CoPd (Pmmn), (010)-plane biaxial strain: -0.75%; MEAM (force field) (remark: doubtful: it relaxed to a cell whose proportions differ from the given one's by over 8%); energy relative to the unstrained cell 2.358 meV/atom; mean in-plane stress, positive in tension -3.897 GPa
Hf2TiVO8 (P2), -1.2% uniaxial strain along [010]; MACE-MPA-0 (machine-learned potential); energy relative to the unstrained cell 0.880 meV/atom; uniaxial stress, positive in tension -1.798 GPa
AlGaO₃ (R3c), (112̄0)-plane biaxial strain: +2%; PBE+D3; energy relative to the unstrained cell 9.196 meV/atom; mean in-plane stress, positive in tension 7.572 GPa
w-BN (P63mc), +1% biaxial strain in the (10-10) plane; DFT (PBEsol); energy relative to the unstrained cell 3.549 meV/atom; mean in-plane stress, positive in tension 9.977 GPa
Cd₂SSe (P3m1), (112̄0) plane strained biaxially by +2.25%, remaining dimensions unchanged; Stillinger-Weber (force field); energy relative to the unstrained cell 11.18 meV/atom; mean in-plane stress, positive in tension 2.916 GPa
CoGdNi₄ (Cmmm), +0.5% [100] uniaxial strain; PET-OMat-S (machine-learned potential); energy relative to the unstrained cell 0.164 meV/atom; uniaxial stress, positive in tension 0.767 GPa
Ga₂SeTe (P3m1), -1.6% [112̄0] uniaxial strain; MACE-MPA-0+D3(BJ) (machine-learned potential); energy relative to the unstrained cell 1.368 meV/atom; uniaxial stress, positive in tension -1.023 GPa
GeSb₄SnTe₈ (Cm), +2% [001] uniaxial strain; DFT (PBE); energy relative to the unstrained cell 1.814 meV/atom; uniaxial stress, positive in tension 0.760 GPa
CoCu₄IrMoW (Amm2), (001)-plane biaxial strain: +0.5%; PET-OMat-S (machine-learned potential); energy relative to the unstrained cell 0.603 meV/atom; mean in-plane stress, positive in tension 1.369 GPa
Ga₂Zr₃ (P4/mbm), (001)-plane biaxial strain: +0.75%; DFT (PBEsol) (remark: doubtful); energy relative to the unstrained cell 0.846 meV/atom
CrFeB2 (I41md), +2% uniaxial strain along [110]; SevenNet-l3i5 (machine-learned potential); energy relative to the unstrained cell 3.509 meV/atom; uniaxial stress, positive in tension 6.630 GPa
rhombohedral tetraaluminium tricarbide (R3̄m), (0001)-plane biaxial strain: +3%; PET-MAD-S 1.6+D3(BJ) (machine-learned potential); energy relative to the unstrained cell 24.49 meV/atom; mean in-plane stress, positive in tension 10.86 GPa
delta-tungsten mononitride, (0001)-plane biaxial strain: -1.5%; PET-OMAD-S (machine-learned potential); energy relative to the unstrained cell 7.434 meV/atom; mean in-plane stress, positive in tension -8.186 GPa
cubic barium dichloride, +0.5% [001] uniaxial strain; DFT (PBEsol); energy relative to the unstrained cell 0.057 meV/atom; uniaxial stress, positive in tension 0.223 GPa
HfN₃NbZr (Imm2), -2% [100] uniaxial strain; PET-MAD-S 1.6 (machine-learned potential); energy relative to the unstrained cell 3.670 meV/atom; uniaxial stress, positive in tension -5.060 GPa
Ag₂PbO₂ (silver plumbite) (C2/c), (001)-plane biaxial strain: +1.5%; CHGNet 0.3.0 (machine-learned potential); energy relative to the unstrained cell 0.842 meV/atom; mean in-plane stress, positive in tension 0.459 GPa
BaSrZr2O6 (Amm2), -1.5% uniaxial strain along [010]; DFT (PBEsol); energy relative to the unstrained cell 2.404 meV/atom; uniaxial stress, positive in tension -3.409 GPa
Hf₂O₈SiSn (I4̄m2), (110) plane strained biaxially by -4.5%, remaining dimensions unchanged; PET-OMAD-S (machine-learned potential); energy relative to the unstrained cell 81.60 meV/atom; mean in-plane stress, positive in tension -26.93 GPa
Al₄IrPt₃ (R3), +1% [0001] uniaxial strain; PET-MAD-S 1.6 (machine-learned potential); energy relative to the unstrained cell 0.986 meV/atom; uniaxial stress, positive in tension 2.084 GPa
Ti2NiCu (P21/m), +1.5% uniaxial strain along [001], other dimensions held; MACE-MPA-0 (machine-learned potential); energy relative to the unstrained cell 2.326 meV/atom; uniaxial stress, positive in tension 3.483 GPa
MoS₄W (P6̄m2), (0001)-plane biaxial strain: +1.5%; GFN1-xTB (tight binding); energy relative to the unstrained cell 5.036 meV/atom; mean in-plane stress, positive in tension 3.037 GPa
wurtzite ZnSe (P63mc), +1% biaxial strain in the (0001) plane; DFT (PBE); energy relative to the unstrained cell 1.498 meV/atom; mean in-plane stress, positive in tension 1.147 GPa
In4S3Se3 (R32), -3.6% biaxial strain in the (10-10) plane, other dimensions held; r2SCAN meta-GGA; energy relative to the unstrained cell 34.22 meV/atom; mean in-plane stress, positive in tension -6.865 GPa
BaCaO₆Ti₂ (Fm3̄m), (111) plane strained biaxially by +1.5%, remaining dimensions unchanged; DFT (PBEsol); energy relative to the unstrained cell 7.097 meV/atom; mean in-plane stress, positive in tension 6.254 GPa